Q: What does r2SCAN+rVV10 give for the reaction MoCl5 → MoCl4* + Cl* at a full inhibitor layer of acetone (bound by acetone → C3H5O* + ½ H2; 3.4 per nm²) on clean TiN(100) surface (in-plane cell area 1.78 nm²) (remark: not checked against measurements; from a constrained structure, not a true saddle)?
A: The apparent activation energy relative to the separated reactants is -3.47 eV and the shift of the transition-state energy by the inhibitor, inhibited less uninhibited surface, each at its best site is 2.16 eV.

Q: What does transition-state theory on optB88-vdW//r2SCAN+rVV10 give for the reaction [C6H17N2Si]* + HfCpCl3 → Cl* + [C6H17N2Si]Hf(C5H5)Cl2* (HfCpCl3 = trichloro(cyclopentadienyl)hafnium) at a full inhibitor layer of bis(dimethylamino)dimethylsilane (bound by SiMe2(NMe2)2 → SiC6H17N2* + ½ H2; 1.9 per nm²) on bare Ru(0001) (1.57 nm² cell, gas at 10 Pa) (remark: not checked against measurements; from a constrained structure, not a true saddle; the product can fall back, so it assumes a further step that takes 1 s; with estimated vibrations)?
A: The lg(r_net / s⁻¹) per site, competing pathways excluded, T = 150 °C is -9.8.

Q: What does r2SCAN+rVV10 give for the reaction [C4H7O2]* + Ru(tmm)(CO)3 → [C4H7O2]Ru(tmm)(CO)2* + CO (Ru(tmm)(CO)3 = tricarbonyl(trimethylenemethane)ruthenium) at a full inhibitor layer of butanoic acid (bound by nPrCOOH → C4H7O2* + ½ H2; 6.1 per nm²), less one molecule per cell, on bare copper(111) (in-plane cell area 1.48 nm²) (remark: not checked against measurements)?
A: The energy of the adsorbed products relative to the separated reactants is 1.30 eV.

Task: estimate the r2SCAN+rVV10 result for the reaction PH2(tBu) → PH(tBu)* + H* (PH2(tBu) = (tert-butyl)phosphine) on bare Ge(100), with buckled dimers (p(2×2)) (1.28 nm² cell) (remark: not checked against measurements).
Answer: energy of the adsorbed products relative to the separated reactants -1.77 eV

Task: estimate the transition-state theory on HSE06-D3(BJ)//r2SCAN+rVV10 result for the reaction O-H* + Al(iBu)3 → O-Al(iBu)2* + isobutane (Al(iBu)3 = triisobutylaluminium) at a full inhibitor layer of (dimethylamino)trimethylsilane (bound by SiMe3(NMe2) + H* → SiC3H9* + C2H7N; 2.8 per nm²), less one molecule per cell, on OH-terminated amorphous SiO2 (4.1 OH nm⁻²) (A = 1.45 nm², P = 10 Pa) (remark: not checked against measurements; one patch of a glass that a learned potential made; the slab has a lower form; with estimated vibrations).
Answer: lg(r_net / s⁻¹) per site, competing pathways excluded, T = 150 °C 0.7, lg(r_net / s⁻¹) per site, competing pathways excluded, T = 250 °C -0.2 and lg(r_net / s⁻¹) per site, competing pathways excluded, T = 350 °C -0.8

Task: estimate the r2SCAN+rVV10 result for the reaction Mo(NtBu)2(NMe2)* + H2 → MoH(NtBu)2* + HNMe2 on Cu2O(100) with 5.6 bridging OH per nm² (a model of copper's native oxide), carrying the product of O-H* + Mo(NtBu)2(NMe2)2 → O-Mo(NtBu)2(NMe2)* + HNMe2 (in-plane cell area 1.43 nm²) (remark: not checked against measurements; a higher saddle may lie on the way; an approximate top, which may be no true saddle).
Answer: activation barrier from the adsorbed state 0.81 eV and apparent activation energy relative to the separated reactants 0.71 eV

Task: estimate the ωB97M-V//r2SCAN+rVV10 result for tricarbonyl(2,3-dimethylbutadiene)ruthenium adsorbed on Si(100)-(2×1) with one Si–NH2 and one Si–H per dimer and all Si–NH2 sites along the same edge of the row (in-plane cell area 1.18 nm²) (remark: not checked against measurements).
Answer: molecular E_ads, negative for exothermic adsorption -0.66 eV

Task: estimate the transition-state theory on r2SCAN+rVV10 result for the reaction Mo(NtBu)2(NMe2)* + H2 → MoH(NtBu)2* + HNMe2 on amorphous WO3 with 4.1 OH per nm² (a model of tungsten's native oxide), carrying the product of O-H* + Mo(NtBu)2(NMe2)2 → O-Mo(NtBu)2(NMe2)* + HNMe2 (A = 1.46 nm², P = 10 Pa) (remark: not checked against measurements; one patch of a glass that a learned potential made; the precursor's own reaction is doubtful).
Answer: log10 k in s⁻¹ for the product desorption step at 250 °C 11.6 and log10 of the reactive sticking probability at 250 °C -15.2

Q: What does transition-state theory on rev-vdW-DF2//r2SCAN+rVV10 give for the reaction C8H18O3P* + H2O → OctPO3H2 + OH* at a full inhibitor layer of octylphosphonic acid (bound by OctPO3H2 + NH2* → PC8H18O3* + NH3; 4.3 per nm²) on NH2/NH-terminated amorphous Si3N4 (4.3 NH2/nm², 4.3 NH/nm²) (A = 1.16 nm², P = 10 Pa) (remark: r2SCAN+rVV10 missed its lab check on layers' densities and losses; its edge-sharing tetrahedra may be unusually reactive; one patch of a glass that a learned potential made; the slab has a lower form)?
A: The activation energy of the reaction from the adsorbed state, from the local Arrhenius slope at 250 °C is 0.95 eV, the log10 of the first-order rate constant for reaction of the adsorbed species, in s⁻¹, at 250 °C is 4.1, the log10 of the reverse rate constant in s⁻¹ at 250 °C is 4.5, the −k_B d ln k_des/d(1/T) of the gaseous product at 250 °C is 1.73 eV, the log10 k in s⁻¹ for the product desorption step at 250 °C is 5.2 and the log10 of the reactive sticking probability at 250 °C is -12.9.

Task: estimate the transition-state theory on rev-vdW-DF2//r2SCAN+rVV10 result for MoO2Cl2 adsorbed on a full inhibitor layer of (dimethylamino)trimethylsilane (bound by SiMe3(NMe2) → SiC5H14N* + ½ H2; 2.0 per nm²) on bare rhodium(111) (in-plane cell area 0.99 nm²) (remark: not checked against measurements; its electronic state is in doubt; r2SCAN+rVV10's magnetism here may be an artefact; with estimated vibrations).
Answer: E_a(molecular desorption, 400 °C) in the Arrhenius rate law 1.53 eV, lg(k_des/s⁻¹), molecular desorption, T = 250 °C 2.3, lg(k_des/s⁻¹), molecular desorption, T = 400 °C 5.6 and lg(k_des/s⁻¹), molecular desorption, T = 550 °C 7.7

Task: estimate the transition-state theory on optB88-vdW//r2SCAN+rVV10 result for the reaction [C4H9O3P]H* + MoCl5 → [C4H9O3P]MoCl4* + HCl at a full inhibitor layer of butylphosphonic acid (bound by BuPO3H2 → PC4H10O3* + ½ H2; 4.8 per nm²) on bare Pt(111) (1.67 nm² cell, gas at 10 Pa) (remark: not checked against measurements; a chelated product may be lower; from a constrained structure, not a true saddle; the products lie above the transition state; with estimated vibrations).
Answer: lg(r_net / s⁻¹) per site, competing pathways excluded, T = 250 °C -1.2, lg(r_net / s⁻¹) per site, competing pathways excluded, T = 400 °C -0.7 and lg(r_net / s⁻¹) per site, competing pathways excluded, T = 550 °C -0.3

Task: estimate the r2SCAN+rVV10 result for the reaction Mo(cht)(CO)2* + H2 → Mo(cht)(CO)(H2)* + CO (with further changes of bonds) on amorphous HfO2 with 6.7 OH per nm², carrying the product of Mo(cht)(CO)3 → Mo(cht)(CO)2* + CO (1.19 nm² cell) (remark: not checked against measurements; a higher saddle may lie on the way; a lower path may exist; one patch of a glass that a learned potential made; the precursor's own reaction is doubtful; the reference surface relaxed to a lower form; the surface rearranged as it relaxed).
Answer: activation barrier from the adsorbed state 2.65 eV and apparent activation energy relative to the separated reactants 2.54 eV

Q: What does transition-state theory on ωB97M-V//r2SCAN+rVV10 give for Mo(CO)6 adsorbed on Si0.5Ge0.5(100), with OH on each dimer's Si and H on its Ge, on alternate sides of the row (1.22 nm² cell) (remark: not checked against measurements; one random arrangement of the alloy)?
A: The E_a(molecular desorption, 250 °C) in the Arrhenius rate law is 0.57 eV, the lg(k_des/s⁻¹), molecular desorption, T = 150 °C is 10.1, the lg(k_des/s⁻¹), molecular desorption, T = 250 °C is 11.5, the lg(k_des/s⁻¹), molecular desorption, T = 350 °C is 12.3 and the lg(k_des/s⁻¹), molecular desorption, T = 450 °C is 12.9.

Task: estimate the rev-vdW-DF2//r2SCAN+rVV10 result for the reaction RuCp2 → C10H9Ru* + H* (by C-H scission, with the H going to the surface's O; RuCp2 = bis(cyclopentadienyl)ruthenium) on (2×1)-O/Mo(110) with 1/2 ML of O at 3-fold sites (in-plane cell area 1.12 nm²) (remark: r2SCAN+rVV10 missed its lab check on barriers).
Answer: activation barrier from the adsorbed state 0.64 eV and apparent activation energy relative to the separated reactants -0.02 eV

Q: What does transition-state theory on rev-vdW-DF2//r2SCAN+rVV10 give for the reaction O-[C8H11O2Si]* + MoO2Cl2 → O-MoOCl2(O[C8H11O2Si])* at a full inhibitor layer of trimethoxy(phenyl)silane (bound by SiPh(OMe)3 + H* → SiC8H11O2* + CH4O; 1.8 per nm²) on OH-terminated amorphous Al2O3 (7.2 OH nm⁻²) (A = 1.11 nm², P = 10 Pa) (remark: not checked against measurements; a higher saddle may lie on the way; an unconfirmed saddle; one patch of a glass that a learned potential made; the product can fall back, so it assumes a further step that takes 1 s; the slab has a lower form; with estimated vibrations)?
A: The lg(r_net / s⁻¹) per site, competing pathways excluded, T = 250 °C is -6.5, the lg(r_net / s⁻¹) per site, competing pathways excluded, T = 400 °C is -8.3 and the lg(r_net / s⁻¹) per site, competing pathways excluded, T = 550 °C is -9.4.

Q: What does transition-state theory on rev-vdW-DF2//r2SCAN+rVV10 give for the reaction Ru(dmpd)* + H2 → RuH(dmpd)* + H* (with that H on an atom that held the fragment) on hydroxylated monoclinic ZrO2(-111), with 4.5 bridging OH per nm², carrying the product of O-H* + Ru(dmpd)2 → O-Ru(dmpd)* + Hdmpd (A = 1.33 nm², P = 10 Pa) (remark: not checked against measurements; includes a rearrangement of the surface; the precursor's own reaction is doubtful; the product can fall back, so it assumes a further step that takes 1 s)?
A: The lg(r_net / s⁻¹) per site, competing pathways excluded, T = 150 °C is -9.2, the lg(r_net / s⁻¹) per site, competing pathways excluded, T = 250 °C is -9.4, the lg(r_net / s⁻¹) per site, competing pathways excluded, T = 350 °C is -9.6 and the lg(r_net / s⁻¹) per site, competing pathways excluded, T = 450 °C is -9.7.